* wurtzite gallium(III) nitride, nitrogen-boron pair (Nᵢ–B(Ga)), q = +3: r²SCAN Bader charge of one N atom 3.3 Å from the defect center -1.59 e, Bader charge of one Ga atom 3.4 Å from the defect center 1.62 e
* bare Ni(111), N atom (in H3N2; bonded to H and N, and to 2 Ni of the surface) of the adsorbed product of the step N2H4 → NHNH2* + H* (N2H4 dissociates at a bond to H), coverage 1.20 per nm²: r2SCAN on r2SCAN+rVV10 geometries (remark: the product may have lower forms) Bader charge on N in the ground state -0.79 e, atoms-in-molecules (AIM) charge on N with the core vacancy present and its charge counted -0.85 e, core-hole-induced increase in the adsorbate's Bader electron count (overestimates CT) 0.63
* hydroxylated monoclinic ZrO2(001), with 7.5 bridging OH per nm², N atom (in C9H24N3Zr; bonded to 2 C and Zr, and to Zr of the surface) of the adsorbed product of the step O-H* + Zr(NEtMe)4 → O-Zr(NEtMe)3* + HNEtMe, coverage 0.93 per nm²: r2SCAN on r2SCAN+rVV10 geometries (remark: the product may have lower forms) Bader charge on N in the ground state -1.30 e, atoms-in-molecules (AIM) charge on N with the core vacancy present and its charge counted -1.21 e, core-hole-induced increase in the adsorbate's Bader electron count (overestimates CT) 0.21
* Ru(0001), with a full layer of H in fcc hollows, N atom (in C16H41HfN4, which has no bond to the surface; bonded to H, 2 C and Hf) of reacted Hf(NEt2)4 (turned into C16H41HfN4 (with H from the slab, with no bond to the surface)), coverage 0.63 per nm²: r2SCAN on r2SCAN+rVV10 geometries (remark: other products may be lower) Bader charge on N in the ground state -1.23 e
* molybdenum monophosphide (P6̄m2), interstitial nitrogen diffusion, highest TS for 2D diffusion in the (001) plane, N coordination: 1 P + 2 Mo: r²SCAN Bader charge on N -1.56 e, QTAIM atomic basin volume of N 9.3 Å^3
* β-trisilicon tetranitride, titanium-aluminum pair (Ti(Si)–Al(Si)), charge -1, atom: N with 1 Si at 1.69 Å, 1 Al at 1.83 Å and 1 Ti at 1.83 Å, 1.8 Å from the defect: r²SCAN ground-state Bader charge of N -1.99 e, Bader charge difference Δq of N (defective minus pristine crystal) 0.32 e
* additional N atom in a-Mo₂C, in one cell, at the highest saddle of the easiest endless path, with nearby atoms Mo 1.95, Mo 1.96, Mo 2.03, Mo 2.17 Å away: r²SCAN (remark: a learned potential made the glass) N Bader charge -1.31 e, partial atomic volume Ω_N (rough estimate) 10.8 Å^3, largest shift in a host atom's position (one carbon atom) 0.89 Å
* α-cristobalite SiO₂ (101) with silanol number αOH = 4.9 nm⁻² (single silanols), N atom (in C2H6NSb; bonded to 2 C and Sb) of the adsorbed product of the step O-Sb(NMe2)2* + H → O-Sb(NMe2)* + HNMe2 (earlier: Sb(NMe2)3 binds at O-H and loses NMe2 as HNMe2), 0.61 nm⁻² coverage: r2SCAN on r2SCAN+rVV10 geometries (remark: the product may have lower forms; less sure, as electrons probably drifted into a level that the hole pulls down) atoms-in-molecules (AIM) charge on N with the core vacancy present and its charge counted -1.20 e, local spin moment ms(N) with the core hole present 0.02 μ_B, core-hole-induced increase in the adsorbate's Bader electron count (overestimates CT) 0.14
* a-Si₂N₂O terminated by NH₂ (1.7 nm⁻²), OH (3.4 nm⁻²) and NH (3.4 nm⁻²), surface N atom (bonded to 2 H and Si, and to C of the adsorbate; donating an H bond to N; 0.5 Å below the adsorbate-free surface's top heavy atom) beside intact adsorbed hexafluoroacetylacetone (enol), 0.85 nm⁻² coverage: r2SCAN on r2SCAN+rVV10 geometries (remark: one small patch, and a learned potential made the glass; the surface is metastable, as it has a lower form; at best metastable, as a reacted form is lower) Bader charge on N in the ground state -1.38 e, atoms-in-molecules (AIM) charge on N with the core vacancy present and its charge counted -1.38 e
* monoclinic HfO₂(1̄11) hydroxylated to 2.3 bridged and 2.3 terminal OH groups/nm², N atom (bonded to 2 C and Hf; one of 4 alike) of intact adsorbed Hf(NEt2)4, 0.57 nm⁻² coverage: r2SCAN on r2SCAN+rVV10 geometries (remark: at best metastable, as a reacted form is lower) Bader charge on N in the ground state -1.28 e, atoms-in-molecules (AIM) charge on N with the core vacancy present and its charge counted -1.20 e, core-hole-induced increase in the adsorbate's Bader electron count (overestimates CT) 0.12, difference between the highest and lowest initial-state N 1s shifts of like atoms 0.61 eV
* bare alpha-Al₂O₃ (0001), N atom (bonded to 2 C and Ta, and to Al of the surface; N-C 1.48 to 1.49 Å, N-Ta 2.44 Å, N-surface Al 1.94 Å) of intact adsorbed Ta(NMe2)5, 0.73 nm⁻² coverage: r2SCAN on r2SCAN+rVV10 geometries (remark: partly dissociated, with a bond stretched by over 18%; at best metastable, as a reacted form is lower) Bader charge on N in the ground state -1.38 e, atoms-in-molecules (AIM) charge on N with the core vacancy present and its charge counted -1.26 e, core-hole-induced increase in the adsorbate's Bader electron count (overestimates CT) 0.13
* 2H-aluminium nitride, silicon-hafnium pair (Si(Al)–Hf(Al)), charge 0, atom: N with 1 Si at 1.83 Å, 2 Al at 1.85 to 1.87 Å and 1 Hf at 2.10 Å, 1.8 Å from the defect: r²SCAN ground-state Bader charge of N -2.21 e, Bader charge difference Δq of N (defective minus pristine crystal) 0.19 e
* TiN(111) with NH adsorbed at 100% of the lattice positions that the next N atoms would occupy, surface N atom (bonded to 3 Ti, and to Ti of the adsorbate; 0.1 Å above the adsorbate-free surface's top heavy atom) beside the adsorbed product of the step N-H* + Ti(OiPr)4 → N-Ti(OiPr)3* + iPrOH, 1.08 nm⁻² coverage: r2SCAN on r2SCAN+rVV10 geometries (remark: an idealized termination; the product may have lower forms) Bader charge on N in the ground state -1.56 e
* pristine Cu(111), N atom (bonded to 2 C and Si, and to Cu of the surface) of intact adsorbed SiH3(NMe2), 1.14 nm⁻² coverage: r2SCAN on r2SCAN+rVV10 geometries Bader charge on N in the ground state -1.49 e, atoms-in-molecules (AIM) charge on N with the core vacancy present and its charge counted -1.32 e, core-hole-induced increase in the adsorbate's Bader electron count (overestimates CT) 0.61